DFT results

Calculations on Na2LaBiTe4 in C2/m with HSE06+D3 yield a computed energy gap of 2.03 eV.

Calculations on strontium bismuth oxide (Sr<sub>4</sub>Bi<sub>2</sub>O) in I4mm, No. 107 with HSE06 with spin-orbit coupling yield a computed energy gap of 0.88 eV.

With HSE06 hybrid DFT, we obtain for Cs<sub>2</sub>BeSiO<sub>4</sub> in C2, No. 5 a computed energy gap of 6.37 eV.

Calculations on Li20Co11O32 in C2 with r2SCAN+U yield a computed energy gap of 1.09 eV.